{"compound": "TiPtPd₂", "space_group": "#123", "system": "lattice parameters set to HfPtPd₂ values", "method": "HSE12", "remark": "doubtful: the average over energy may be far from the value at the Fermi level itself, and can even change the other way", "electronic density of states near the Fermi level (within about 0.2 eV) [states/eV per atom]": 0.146}
{"compound": "In₃GaPSb₃", "space_group": "#160", "system": "at a pressure of 2 GPa", "method": "PBEsol", "electronic density of states near the Fermi level (within about 0.2 eV) [states/eV per atom]": 0.042}
{"compound": "CuZn₂Al₆", "space_group": "#189", "method": "HSE06", "electronic density of states near the Fermi level (within about 0.2 eV) [states/eV per atom]": 0.241}
{"compound": "CaGa6", "space_group": "P4/mmm", "system": "on the lattice of SrGa6", "method": "r2SCAN+SOC", "electronic density of states near the Fermi level (within about 0.2 eV) [states/eV per atom]": 0.302}
{"compound": "La₂Co₄Sb₃As", "space_group": "#38", "method": "r2SCAN", "electronic density of states near the Fermi level (within about 0.2 eV) [states/eV per atom]": 0.428, "spin polarisation in the vicinity of the Fermi level [%]": -11.58, "maximum spin magnetic moment on a single atom [μB]": 1.069}
{"compound": "Ir2CuAl4", "space_group": "R-3m", "system": "+1.5% shear strain between [1-100] and [11-20]", "method": "PBEsol", "electronic density of states near the Fermi level (within about 0.2 eV) [states/eV per atom]": 0.256, "strain energy [meV per atom]": 0.787, "shear stress component [GPa]": 1.165}
{"compound": "TaCu₂Al₃", "space_group": "#99", "method": "PBEsol", "electronic density of states near the Fermi level (within about 0.2 eV) [states/eV per atom]": 0.455, "Drude plasma energy ħω_p averaged over directions [eV]": 5.661, "intraband plasma energy for polarisation parallel to the basal plane [eV]": 6.027, "ħω_p,c [eV]": 4.848, "orientation-averaged ρλ product [10⁻¹⁶ Ω m²]": 9.965, "basal-plane resistivity scaling figure of merit (ρ_0λ) [10⁻¹⁶ Ω m²]": 9.050}
{"compound": "Pt3Al", "space_group": "Pm-3m", "method": "LDA", "electronic density of states near the Fermi level (within about 0.2 eV) [states/eV per atom]": 0.649, "⟨v_F⟩ [10⁵ m/s]": 3.949}
{"compound": "Fe₃Pt₃Sb₂As", "space_group": "#174", "method": "r2SCAN", "electronic density of states near the Fermi level (within about 0.2 eV) [states/eV per atom]": 0.638, "spin polarisation in the vicinity of the Fermi level [%]": -38.76, "maximum spin magnetic moment on a single atom [μB]": 2.989}
{"compound": "Ga₂AlPSb₂", "space_group": "#156", "method": "r2SCAN-L", "electronic density of states near the Fermi level (within about 0.2 eV) [states/eV per atom]": 0.035}
{"compound": "Al₄N₃P", "space_group": "#156", "method": "LDA (VWN)", "electronic density of states near the Fermi level (within about 0.2 eV) [states/eV per atom]": 0.051}
{"compound": "Mg3IrAu2", "space_group": "P4/mmm", "method": "r2SCAN+rVV10+SOC", "electronic density of states near the Fermi level (within about 0.2 eV) [states/eV per atom]": 0.294}
{"compound": "Hf₄GaSi", "space_group": "#97", "method": "optB86b-vdW", "electronic density of states near the Fermi level (within about 0.2 eV) [states/eV per atom]": 0.661}
{"compound": "CuInNO", "space_group": "Pmc21", "method": "r2SCAN", "electronic density of states near the Fermi level (within about 0.2 eV) [states/eV per atom]": 0.534}
{"compound": "HfZrAg₂", "space_group": "#99", "method": "PBEsol", "electronic density of states near the Fermi level (within about 0.2 eV) [states/eV per atom]": 0.538, "⟨v_F⟩ [10⁵ m/s]": 4.791, "Voigt–Reuss–Hill shear modulus [GPa]": 56.21, "Young's modulus (Voigt–Reuss–Hill average) [GPa]": 147.0, "elastic stiffness coefficient c11 [GPa]": 170.6, "elastic stiffness coefficient c12 [GPa]": 106.1}
{"compound": "Pd₂Ga₂Al", "space_group": "#164", "method": "r2SCAN", "electronic density of states near the Fermi level (within about 0.2 eV) [states/eV per atom]": 0.222, "Drude plasma energy ħω_p averaged over directions [eV]": 5.945, "intraband plasma energy for polarisation parallel to the basal plane [eV]": 6.221, "ħω_p,c [eV]": 5.351, "orientation-averaged ρλ product [10⁻¹⁶ Ω m²]": 14.26, "basal-plane resistivity scaling figure of merit (ρ_0λ) [10⁻¹⁶ Ω m²]": 13.18}
{"compound": "PbCu₂O₃", "space_group": "#65", "method": "PBEsol", "electronic density of states near the Fermi level (within about 0.2 eV) [states/eV per atom]": 0.330, "Voigt–Reuss–Hill shear modulus [GPa]": 38.23, "Young's modulus (Voigt–Reuss–Hill average) [GPa]": 102.5, "isotropic Poisson ratio (VRH)": 0.341, "polycrystalline longitudinal sound velocity [km s⁻¹]": 4.493, "transverse sound velocity v_t of the polycrystalline aggregate [km s⁻¹]": 2.207}
{"compound": "GeSnS₂Te₂", "space_group": "#156", "system": "lattice parameters set to TiSnS₂Te₂ values", "method": "PBEsol+SOC", "electronic density of states near the Fermi level (within about 0.2 eV) [states/eV per atom]": 0.449}
{"compound": "Co₂IrZn", "space_group": "#123", "method": "WC", "electronic density of states near the Fermi level (within about 0.2 eV) [states/eV per atom]": 1.622, "⟨v_F⟩ [10⁵ m/s]": 2.027, "spin polarisation in the vicinity of the Fermi level [%]": -69.45, "maximum spin magnetic moment on a single atom [μB]": 1.740}
{"compound": "BaMgAu", "space_group": "#187", "method": "PBEsol", "electronic density of states near the Fermi level (within about 0.2 eV) [states/eV per atom]": 0.638, "⟨v_F⟩ [10⁵ m/s]": 5.206, "Voigt–Reuss–Hill shear modulus [GPa]": 6.23, "Young's modulus (Voigt–Reuss–Hill average) [GPa]": 17.61, "elastic stiffness coefficient c11 [GPa]": 52.49, "elastic stiffness coefficient c12 [GPa]": 47.81}
{"compound": "ZrNbMo", "space_group": "Imma", "method": "HSE06", "electronic density of states near the Fermi level (within about 0.2 eV) [states/eV per atom]": 0.873}
{"compound": "RuCu₂Al₂", "space_group": "#156", "method": "PBEsol", "electronic density of states near the Fermi level (within about 0.2 eV) [states/eV per atom]": 0.453, "Voigt–Reuss–Hill shear modulus [GPa]": 47.64, "Young's modulus (Voigt–Reuss–Hill average) [GPa]": 128.2, "elastic stiffness coefficient c11 [GPa]": 204.7, "elastic stiffness coefficient c12 [GPa]": 106.3, "elastic stiffness coefficient c13 [GPa]": 90.35}
{"compound": "MgHfRuAu", "space_group": "#216", "system": "lattice parameters set to MgHfRuRh values", "method": "rSCAN", "electronic density of states near the Fermi level (within about 0.2 eV) [states/eV per atom]": 0.497, "⟨v_F⟩ [10⁵ m/s]": 5.901}
{"compound": "CoNi₅", "space_group": "#189", "method": "PBEsol", "electronic density of states near the Fermi level (within about 0.2 eV) [states/eV per atom]": 1.488, "spin polarisation in the vicinity of the Fermi level [%]": -78.76, "Voigt–Reuss–Hill shear modulus [GPa]": 95.48, "Young's modulus (Voigt–Reuss–Hill average) [GPa]": 251.9, "elastic stiffness coefficient c11 [GPa]": 382.6, "elastic stiffness coefficient c12 [GPa]": 171.4}
{"compound": "GaBNSb", "space_group": "#26", "method": "HSE06", "electronic density of states near the Fermi level (within about 0.2 eV) [states/eV per atom]": 0.176}
{"compound": "ScHfZr2N", "space_group": "P4/mmm", "method": "optB88-vdW", "electronic density of states near the Fermi level (within about 0.2 eV) [states/eV per atom]": 0.954}
{"compound": "ZrNb₃C₂N₂", "space_group": "#47", "method": "HSE06", "electronic density of states near the Fermi level (within about 0.2 eV) [states/eV per atom]": 0.328}
{"compound": "BaInGa₂Ge", "space_group": "#44", "method": "PBEsol", "electronic density of states near the Fermi level (within about 0.2 eV) [states/eV per atom]": 0.305, "Voigt–Reuss–Hill shear modulus [GPa]": 24.74, "Young's modulus (Voigt–Reuss–Hill average) [GPa]": 63.80, "Drude plasma energy ħω_p averaged over directions [eV]": 4.463, "orientation-averaged ρλ product [10⁻¹⁶ Ω m²]": 21.98, "isotropic Poisson ratio (VRH)": 0.289}
{"compound": "LaYSeTe", "space_group": "R3m", "method": "HSE06", "electronic density of states near the Fermi level (within about 0.2 eV) [states/eV per atom]": 0.328, "⟨v_F⟩ [10⁵ m/s]": 4.946}
{"compound": "CuPtSb", "space_group": "#216", "method": "HSE06", "electronic density of states near the Fermi level (within about 0.2 eV) [states/eV per atom]": 0.367, "⟨v_F⟩ [10⁵ m/s]": 11.16}
{"compound": "TaSi₂ (tantalum disilicide)", "space_group": "#63", "method": "HSE06", "electronic density of states near the Fermi level (within about 0.2 eV) [states/eV per atom]": 0.323}
{"compound": "ZrNi₅As", "space_group": "#123", "system": "lattice parameters set to ZrPd₅As values", "method": "PBEsol", "electronic density of states near the Fermi level (within about 0.2 eV) [states/eV per atom]": 0.586}